SnTaTiHf [P4mm] by GGA-PBEsol → lowest optical phonon at the zone centre (negative if imaginary) 127.1 cm⁻¹, resistivity from phonons at 300 K (in the basal plane) 32.86 μΩ cm, resistivity from phonons at 300 K (along c) 39.63 μΩ cm, electron-phonon coupling constant λ 0.426, electrons' mean free path at 300 K 4.278 nm
C2HgN2Se2 [P21/c] by evGW@r2SCAN → theoretical band gap 4.91 eV
Mg7S2Se3Te2 [R3m], (0001) in-plane biaxial strain of -1% by r²SCAN → energy relative to the unstrained cell 1.514 meV/atom, mean in-plane stress, positive in tension -0.902 GPa
NaF3 [R-3m] by WC → mean electron effective mass 2.93 electron masses
Al5P4As [I-4] by HSE → theoretical band gap 2.24 eV
Cu3Sc3SiSe8 [P-4], -3.6% biaxial strain in the (001) plane by HSE → lowest optical phonon at the zone centre (negative if imaginary) 34.57 cm⁻¹
InSc2YN4 [P4/mmm] by SOGGA → formation energy -1.37 eV per atom
Zn2CdCu3O6 [P3m1] by PBEsol+D3 (remark: doubtful) → largest spin moment on one atom 0.017 μB